First-principles data

bare ZrN(100) was studied in r2SCAN+rVV10, where its electron work function equals 2.29 eV.